At the DFT (PBE) level, Be2CaN2 [Fddd] shows a shear modulus of elasticity of 104 GPa and a Young's modulus of 256 GPa. According to DFT (r2SCAN), PaTmO4 [P4/mmm] has a mean atomic volume of 12.5 Å3/atom. According to DFT (r2SCAN), Cu3Rb3P2 [R-3m] has a mean atomic volume of 25.7 Å3/atom. According to DFT (PBE), Rh3MnAs [P4/nmm] has a density ρ of 9.78 g/cm^3, an E_compound − E_competing phases of 37 meV atom⁻¹, a cohesive energy per atom of 5.14 eV per atom and a density of states at the Fermi level of 0.61 per eV per atom. At the r2SCAN+rVV10 level, LiTl2TaTe4 [I-42m] shows a ΔH_f of -0.48 eV per atom. According to DFT (r2SCAN), Mn4PdPt [P4/mmm] has a mean atomic volume of 14.8 Å3/atom. When BaSnP2O8 (C2/m) is measured, the density is 4.369 g/cm³ (single crystal, 298 K, X-ray density, single-crystal X-ray diffraction). At the DFT (PBE) level, BaSnP2O8 [C2/m] shows a density ρ of 4.18 g/cm^3, an E_compound − E_competing phases of -34 meV atom⁻¹ and a cohesive energy per atom of 5.43 eV per atom. According to DFT (r2SCAN), double perovskite BiYBa2O6 [Fm-3m] has a density ρ of 6.96 g/cm^3, an E_compound − E_competing phases of 7 meV atom⁻¹ and a cohesive energy per atom of 5.40 eV per atom. According to r2SCAN, quasi-harmonic to first order, ordered Zr0.5Ti0.5B2 [P6/mmm] has an α_V/3 at room temperature (r2SCAN) of 5.1 ppm/K, an average linear thermal expansion coefficient from 300 to 1000 K calculated with r2SCAN of 7.0 ppm/K, an average Grüneisen parameter at room temperature (r2SCAN) of 1.35 and a r2SCAN thermal pressure coefficient at room temperature of 3.67 MPa/K. According to r2SCAN+rVV10, PdTeS [P-1] has a density ρ of 7.08 g/cm^3, a cohesive energy per atom of 3.64 eV per atom and a density of states at the Fermi level of 0.242 per eV per atom. At the DFT (r2SCAN) level, LiBePO4 [Pc] shows a theoretical band gap of 7.23 eV. According to DFT (r2SCAN), Ga2Ir2Nb2Li [P-4m2] has a ΔH_f of -0.61 eV per atom. According to r2SCAN+U, Mo3Fe2O12 [Imm2] has a net magnetic moment μ of 0.00 μ_B/atom. At the r2SCAN+rVV10 level, GaCu2Se2I [Cmc21] shows a density ρ of 5.77 g/cm^3 and a cohesive energy per atom of 3.44 eV per atom. At the DFT (r2SCAN) level, SnCuF6 [P-1] shows a density ρ of 4.68 g/cm^3, an E_compound − E_competing phases of -50 meV atom⁻¹ and a cohesive energy per atom of 3.93 eV per atom. According to HSE06+D3, Pb4BiO8P [P-1] has a theoretical smallest valence-to-conduction band separation at the same k-point of 3.52 eV, a theoretical band gap with SOC of 3.37 eV, a density ρ of 8.73 g/cm^3 and an E_compound − E_competing phases of -5 meV atom⁻¹. According to diffusion Monte Carlo on cohesion (with LDA's fixed nodes, against r2SCAN+rVV10), Sc2SeS2 [Immm] has a diffusion Monte Carlo correction to the cohesive energy of -0.34 eV per atom. According to r2SCAN+D3, La2AuI2 [R-3m] has a net magnetic moment μ of 0.15 μ_B/atom. At the DFT (PBE) level, Pt2YB [I-42d] shows a ΔH_f of -0.68 eV per atom. According to DFT (r2SCAN), Al8La3Sr [P3m1] has a density ρ of 4.39 g/cm^3, an E_compound − E_competing phases of 33 meV atom⁻¹, a cohesive energy per atom of 3.97 eV per atom and a density of states at the Fermi level of 0.57 per eV per atom. According to DFT (r2SCAN), HgMo3 [Pm-3n] has a net magnetic moment μ of 0.00 μ_B/atom. At the r2SCAN+U level, FeCaF6 [P21] shows a density ρ of 3.39 g/cm^3. At the DFT (PBE) level, LaZr2Zn6 [P6/mmm] shows a net magnetic moment μ of 0.00 μ_B/atom. According to DD-r2SCANH, beta-cristobalite AlPO4 has a DD-r²SCANH direct–fundamental gap difference E_g,dir − E_g of 0.00 eV.